Simulation summary

| formula | symmetry | system | functional | remark | result |
|---|---|---|---|---|---|
| AlAs (aluminum arsenide) | F-43m | interstitial Cu at the Al core of the perfect 60° dislocation, Burgers vector 1/2⟨110⟩, line along ⟨110⟩, glide plane (111), core structure: glide set, with a 5/7 ring and a single period, one defect per 16.1 Å of line | HSE06 on r2SCAN geometries | not checked against measurements | stable q (core site, EF − EV = Eg/2) -1 e; lowest-formation-energy charge state in the bulk crystal, EF at midgap 1 e |
| extra Sn atom in organosilicate glass (SiCOH) with one methyl group to each Si | - | EF = E_CBM − Eg/2 | PBEsol on r2SCAN geometries | not checked against measurements; the glass is a bond-switching model; a higher charge may be more stable; no lower charge was tried | most stable charge state 0.00 e |
| excess Ir atom in non-crystalline ZnSnO3 | - | EF = E_CBM − Eg/2 | DD-PBE0 on r2SCAN geometries | not checked against measurements; a learned potential made the glass | most stable charge state 3 e |
| C (carbon) | Fd-3m | Sn on C's site at the Lomer edge dislocation, Burgers vector 1/2⟨110⟩, line along ⟨110⟩, glide plane (001), core structure: 5/7 ring, one defect per 10.1 Å of line | HSE06 on r2SCAN geometries | not checked against measurements; the crystal between the cell's cores is strongly sheared | stable q (core site, EF − EV = Eg/2) 0.00 e; lowest-formation-energy charge state in the bulk crystal, EF at midgap 0.00 e |
| an extra Rh atom in amorphous ZnSnO3 | - | Fermi level at mid-gap | DD-PBE0 on r2SCAN geometries | not checked against measurements; a learned potential made the glass | most stable charge state 3 e |
| excess Fe atom in non-crystalline HfO2 | - | EF = E_CBM − Eg/2 | r²SCAN | not checked against measurements; a learned potential made the glass | most stable charge state 2 e |
| GaAs (gallium arsenide) | F-43m | interstitial H at the Ga core of the Frank partial of vacancy type, b = 1/3⟨111⟩, line direction ⟨110⟩, stacking fault on (111), lowest-energy core structure found, one defect per 16.0 Å of dislocation line | HSE06 on r2SCAN geometries | not checked against measurements | stable q (core site, EF − EV = Eg/2) 1 e; lowest-formation-energy charge state in the bulk crystal, EF at midgap 1 e; bulk defect level (+1/-1) above Ev 0.92 eV |
| SiC (silicon carbide) | P63mc | Cr on Si's site at the Si core of the basal 30° Shockley partial, 4H polytype, Burgers vector 1/3⟨1-100⟩, line along ⟨11-20⟩, glide plane (0001), core structure: glide set, with its core atoms paired along the line, one defect per 12.3 Å of line | HSE06 on r2SCAN geometries | not checked against measurements | stable q (core site, EF − EV = Eg/2) 0.00 e; lowest-formation-energy charge state in the bulk crystal, EF at midgap 0.00 e; Fermi level above the bulk VBM at which the defect at the core changes between charge states +1 and 0 0.98 eV; Fermi level above the bulk VBM at which the defect at the core changes between charge states 0 and -1 1.82 eV; bulk defect level (+1/0) above Ev 0.01 eV; bulk defect level (0/-1) above Ev 2.36 eV |
| excess Rh atom in non-crystalline Y2Si2O7 | - | EF = E_CBM − Eg/2 | r²SCAN | not checked against measurements; a learned potential made the glass | most stable charge state 1 e |
| extra silver atom in porous organosilicate glass (SiCOH) with a 2:3 methyl-to-Si ratio | - | EF = E_CBM − Eg/2 | PBEsol on r2SCAN geometries | not checked against measurements; the glass is a bond-switching model | most stable charge state 1 e |
| excess Co atom in non-crystalline MgAl2O4 | - | EF = E_CBM − Eg/2 | r2SCAN+rVV10 on r2SCAN geometries | not checked against measurements; a learned potential made the glass | most stable charge state 1 e |
| excess Ni atom in non-crystalline La2Si2O7 | - | EF = E_CBM − Eg/2 | HSE06 on r2SCAN geometries | not checked against measurements; a learned potential made the glass | most stable charge state 1 e |
| added Pb atom in a-SiN:H (H content 20 at.%) | - | EF = E_CBM − Eg/2 | PBEsol on r2SCAN geometries | not checked against measurements; the glass is a bond-switching model; no lower charge was tried; the guest binds to a flaw of the glass in some cells | most stable charge state 0.00 e |
| a-C:H (36% H) containing one added Ni atom | - | EF = E_CBM − Eg/2 | DD-PBE0 on r2SCAN geometries | not checked against measurements; the glass is a bond-switching model | most stable charge state 0.00 e |
| excess Mg atom in non-crystalline Nb2O5 | - | EF = E_CBM − Eg/2 | r2SCAN+rVV10 on r2SCAN geometries | not checked against measurements; a learned potential made the glass | most stable charge state 2 e |
| excess Ag atom in non-crystalline Si2N2O | - | EF = E_CBM − Eg/2 | DD-PBE0 on r2SCAN geometries | not checked against measurements; a learned potential made the glass; the guest binds to a flaw of the glass in some cells | most stable charge state 1 e |
| an extra Mg atom in amorphous Ga2O3 | - | Fermi level at mid-gap | r2SCAN+rVV10 on r2SCAN geometries | not checked against measurements; a learned potential made the glass | most stable charge state 2 e |
| excess Ni atom in non-crystalline AlN | - | EF = E_CBM − Eg/2 | DD-PBE0 on r2SCAN geometries | not checked against measurements; a learned potential made the glass | most stable charge state 1 e |
| an extra K atom in amorphous ZnSnO3 | - | Fermi level at mid-gap | PBEsol on r2SCAN geometries | not checked against measurements; a learned potential made the glass | most stable charge state 1 e |
| GaN (gallium nitride) | P63mc | In on Ga's site at the threading edge (a-type) dislocation, Burgers vector 1/3⟨11-20⟩, line along [0001], glide plane (1-100), core structure: 8 ring, one defect per 10.4 Å of line | HSE06 on r2SCAN geometries | not checked against measurements | stable q (core site, EF − EV = Eg/2) 0.00 e; lowest-formation-energy charge state in the bulk crystal, EF at midgap 0.00 e |
| InP | F-43m | Te on P's site at the In core of the 90° Shockley partial, Burgers vector 1/6⟨112⟩, line along ⟨110⟩, glide plane (111), core structure: glide set, with the double-period reconstruction, one defect per 16.7 Å of line | HSE06 on r2SCAN geometries | not checked against measurements | most stable charge state at the dislocation core with the Fermi level 64% of the way up the gap 1 e; ground-state charge of the defect in bulk material away from the dislocation, Fermi level 64% of the gap above the valence band edge 1 e |
| Si (silicon) | Fd-3m | Ga on Si's site at the Frank partial of vacancy type, Burgers vector 1/3⟨111⟩, line along ⟨110⟩, fault plane (111), core structure: 5/7 ring, with every atom fourfold, one defect per 15.4 Å of line | HSE06 on r2SCAN geometries | not checked against measurements | stable q (core site, EF − EV = Eg/2) -1 e; lowest-formation-energy charge state in the bulk crystal, EF at midgap -1 e; Fermi level above the bulk VBM at which the defect at the core changes between charge states +1 and 0 0.49 eV; Fermi level above the bulk VBM at which the defect at the core changes between charge states 0 and -1 0.56 eV |
| an extra Al atom in amorphous As2Se3 | - | Fermi level at mid-gap | PBEsol on r2SCAN geometries | the same calculation in r2SCAN missed its lab check; a learned potential made the glass; the guest binds to a flaw of the glass in some cells | most stable charge state 1 e |
| an extra Ir atom in amorphous La2Hf2O7 | - | Fermi level at mid-gap | r2SCAN+rVV10 on r2SCAN geometries | not checked against measurements; a learned potential made the glass | most stable charge state 1 e |
| excess Pt atom in non-crystalline Si3N4 | - | EF = E_CBM − Eg/2 | DD-PBE0 on r2SCAN geometries | not checked against measurements; a learned potential made the glass; the guest binds to a flaw of the glass in some cells | most stable charge state 0.00 e |
| excess Zr atom in non-crystalline HfO2 | - | EF = E_CBM − Eg/2 | DD-PBE0 on r2SCAN geometries | not checked against measurements; a learned potential made the glass | most stable charge state 4 e |
| excess Ge atom in non-crystalline Ta3N5 | - | EF = E_CBM − Eg/2 | PBEsol on r2SCAN geometries | not checked against measurements; a learned potential made the glass | most stable charge state 4 e |